First-principles data

1. Ta2NbMo5 (I4/mmm), (100) surface, 11.2 Å film: SevenNet-l3i5 (machine-learned potential) surface formation energy 2.33 J/m²
2. bcc Fe (Im-3m), Ta substituting for Fe, 1 in 32: PBEsol+DMFT largest persistent d-electron local moment in the paramagnet 2.029 μB, largest unscreened (instantaneous) d-shell local moment 2.479 μB
3. ScCo2ZnGe2 (P-3m1): r2SCAN meta-GGA electronic density of states near the Fermi level (within about 0.4 eV) 0.619 states/eV per atom
4. SnSi7Ge8 (Pmm2), Al substituting for Si (site 4 of 5), 1 in 14: DFT-LDA computed largest spacing between adjacent energy levels near the Fermi level 0.251 eV, computed energy gap between occupied and unoccupied states 0.000 eV
5. SrPdTe(110) surface (I4_1md), 14.1 Å slab: GGA-PBEsol surface formation energy 0.59 J/m²
6. AuAsO3 (C2/m), (100) surface, 9.7 Å film: r2SCAN meta-GGA average distance from each atom to its closest neighbor 1.845 angstrom, vertical distance between the film's topmost and bottommost nuclei 8.806 angstrom, separation of the closest pair of atoms 1.683 angstrom
7. RuIr2Co2, (0001) film, about 10 Å thick (on the ordered crystal's own axes), with Rh for the outermost Ir: HSE06 hybrid DFT computed band-gap energy 0.00 eV
8. SrNi2Si(100) surface (Pmmn), 4.0 Å slab: r2SCAN meta-GGA average distance from each atom to its closest neighbor 2.408 angstrom, vertical distance between the film's topmost and bottommost nuclei 2.320 angstrom, separation of the closest pair of atoms 2.200 angstrom
9. Ag14GaSn (Amm2), neutral Ag vacancy (site 2 of 7), 32-atom cell: HISS electronic density of states near the Fermi level (within about 0.4 eV) 0.249 states/eV per atom
10. ordered W0.75Mo0.25Mn2 (P3m1), neutral W-on-Mn antisite (site 1 of 4), periodic cell with 36 atoms: HSE12 electronic density of states near the Fermi level (within about 0.4 eV) 0.675 states/eV per atom
11. In5Sn2Bi4(001) surface (P2/m), 11.0 Å slab: WC (remark: doubtful) electronic density of states near the Fermi level (within about 0.2 eV) 0.478 states/eV per atom
12. MgH2OCl2(100) surface (Pnma), 8.8 Å slab: BLYP VBM depth below vacuum 6.79 eV